Computed values

ωB97M-V/SMD//B3LYP-D4 run on ninth transition state in the aqueous oxidation of the Ge-Si bond of Ge(OH)3-SiH3 (a cluster model of SiGe) by peracetic acid with HF, 3 further explicit waters, etchant at 1 mol/L, its parts already together, multistep oxidation; at this point: Ge-O forms, O-O breaks and 3 H transfers finished: Wiberg bond order (WBO) of the germanium–silicon bond to the leaving group = 0.12, IAO-derived charge of the germanium center = 1.01 e, IAO charge on the leaving Si = 0.95 e, Wiberg bond index of the forming Ge–O bond = 0.26
ωB97M-V/SMD//B3LYP-D4 run on first reaction intermediate in the aqueous-phase scission of the Ge–Si linkage of Ge(SiH3)(OH)F–SiH3 (modelling SiGe) by F⁻, 3 further explicit waters, etchant at 1 mol/L, associative path; at this point: adduct finished: Wiberg bond order (WBO) of the germanium–silicon bond to the leaving group = 0.94, IAO-derived charge of the germanium center = 0.92 e, IAO charge on the leaving Si = 0.42 e